Simulation summary

In4N2PAs (#156), Si atom occupying a P lattice site (SiP), 1 in 4 by PBEsol -> substitutional energy 1.43 eV
LaO2(010) (#12), 8.2 Å film by MVS -> ionization potential 3.76 eV
La4PtSeTeS (Imma) by rMS-RPBEl -> density of states within about 0.4 eV of the Fermi energy 0.680 states/eV per atom
KZnSb (P-6m2), (11-20) surface, 9.0 Å film by HSE06 -> calculated minimum direct band gap 1.409 eV
Al2TeS (P4/mmm) by MS2 (remark: doubtful: it includes the strain energy of another functional's geometry) -> enthalpy of mixing ΔH_mix from the Fm-3m end members AlTe and AlS 81.27 meV/atom
Sn2Ge5 (#1), neutral vacancy on the Sn sublattice (VSn) (site 1 of 4), 28-atom cell, Sn-rich by PBEsol -> defect formation enthalpy ΔHf 1.88 eV
Ag2ZnSnSTe3 (#8), I atom occupying a Te lattice site (ITe) (site 2 of 2), 1 in 12 by rev-vdW-DF2 (remark: doubtful: it includes the strain energy of another functional's geometry) -> substitutional energy -0.51 eV
Fe2C(010) (#57), 7.3 Å film by PBEsol -> density of states within about 0.2 eV of the Fermi energy 0.897 states/eV per atom, spin polarization near the Fermi level -35.23 %, highest spin magnetic moment among all atomic sites 2.495 Bohr magnetons
MnSi2 (I4/mmm) by BLYP+SOC -> total magnetic moment per atom 0.31 μB/atom
InSb3S6 (#36), two-dimensional (2D) nanosheet, 1 layer by r2SCAN+D3(BJ) (remark: doubtful: two programs disagree under rVV10) -> hole conductivity effective mass (directional harmonic mean) 1.469 mₑ
MgTiCuIn, (110)-oriented film, about 11 Å thick, with Sn for the outermost In by PBEsol -> total magnetic moment per atom 0.14 μB/atom
In7PAsSb5 (P1), neutral Sb vacancy (site 3 of 5), 28-atom cell, from the pure elements by PET-OMat-S (machine-learned potential) -> defect formation enthalpy ΔHf 1.86 eV